hydroxylated α-cristobalite SiO2(101) (single silanols, 4.9 OH/nm²), C atom (in C6H20HfN3O3Zr; bonded to 3 H and N; one of 6 alike) of the adsorbed product of the step Zr-O-H* + Hf(NMe2)4 → Zr-O-Hf(NMe2)3* + HNMe2 (earlier: ZrCl4 binds at O-H and loses Cl as HCl, then H2O replaces the grafted group's Cl with OH, releasing HCl (three times)), coverage = 0.61/nm2 by r²SCAN ΔSCF on r²SCAN+rVV10 geometries (remark: its lab check passed, but had no case like this; the product may have lower forms) => carbon 1s ionisation energy referred to the adsorbate-free surface's vacuum level after calibration against a single measured line 290.75 eV
pristine Ru(0001), C atom (bonded to H, 2 C and Ru, and to Ru of the surface; one of 2 alike) of intact adsorbed (benzene)(1,3-cyclohexadiene)ruthenium, coverage = 0.99/nm2 by PBEsol ΔSCF on r²SCAN+rVV10 geometries (remark: its lab check passed, but had no case like this; partly dissociated, with a bond stretched by over 18%; at best metastable, as a reacted form is lower) => C 1s core-level binding energy (CLBE, Fermi-level reference, aligned to one measured peak) 284.42 eV
(2×1)-reconstructed Si(100) surface with one Si–OH and one Si–H per dimer, all Si–OH on the same side of the row, C atom (in C4F5; bonded to 2 F and C; 1.9 Å above the adsorbate-free surface's top heavy atom) of reacted hexafluorobutadiene (split into C4F5 (on Si) and F (on Si)), coverage = 0.85/nm2 by HSE06 ΔSCF on r²SCAN+rVV10 geometries (remark: its lab check passed, but had no case like this; other products may be lower; less sure, as electrons probably drifted into a level that the hole pulls down) => carbon 1s ionisation energy referred to the adsorbate-free surface's vacuum level after calibration against a single measured line 293.97 eV
F-terminated m-HfO2(-111) (18.3 F nm⁻²), C atom (bonded to 3 H and C) of intact adsorbed EtSH, coverage = 0.76/nm2 by PBEsol ΔSCF on r²SCAN+rVV10 geometries (remark: its lab check passed, but had no case like this; the surface is metastable, as it has a lower form; a bond of the surface opens) => carbon 1s ionisation energy referred to the adsorbate-free surface's vacuum level after calibration against a single measured line 291.01 eV
pristine W(110), C atom (in C2H6N; bonded to 3 H and N; one of 2 alike) of reacted Ta(NMe2)5 (split into C8H24N4Ta (on W) and C2H6N (on W)), coverage = 0.88/nm2 by PBEsol ΔSCF on r²SCAN+rVV10 geometries (remark: its lab check passed, but had no case like this; other products may be lower) => C 1s core-level binding energy (CLBE, Fermi-level reference, aligned to one measured peak) 285.59 eV
gaseous tris(dimethylamido)aluminium dimer ([Al(NMe2)3]2), C atom (bonded to 3 H and N; C-N 1.44 Å; one of 8 alike), free molecule by r²SCAN ΔSCF on r²SCAN+rVV10 geometries (remark: its lab check passed, but lacked some of these elements) => C 1s BE (vs. E_vac, one-point calibration to experiment) 290.79 eV, C 1s BE shift from C with 4 bonded H neighbors in CH4 vapor -0.05 eV, initial-state term of ΔE_B(C 1s) relative to C attached to 4 H in CH4 gas 0.82 eV, final-state term of ΔBE(C 1s) vs. gas-phase CH4 (reference C bonded to 4 H) -0.87 eV
zinc-blende ZnS(110), with one H2S for each top Zn, a third of them split into SH and H, C atom (in C3H9Si; bonded to 3 H and Si; one of 3 alike) of the adsorbed product of the step S-H* + SiMe3(NMe2) → S-SiMe3* + HNMe2, coverage 0.82 per nm² by PBEsol ΔSCF on r²SCAN+rVV10 geometries (remark: its lab check passed, but had no case like this; the surface is metastable, as it has a lower form; the product may have lower forms) => carbon 1s ionisation energy referred to the adsorbate-free surface's vacuum level after calibration against a single measured line 289.15 eV
Ir(111)-(2×2) with 0.25 ML of O in fcc sites, C atom (bonded to O, and to Ir of the surface) of intact adsorbed CO, coverage = 0.98/nm2 by r²SCAN ΔSCF on r²SCAN+rVV10 geometries => C 1s core-level binding energy (CLBE, Fermi-level reference, aligned to one measured peak) 286.08 eV